GGA-PBEsol gives Co3GeSi2 (P21) a net magnetic moment μ of 0.00 Bohr magnetons per atom.
GGA-PBE predicts that PbO2 (P-62c) has a net magnetic moment μ of 0.00 Bohr magnetons per atom.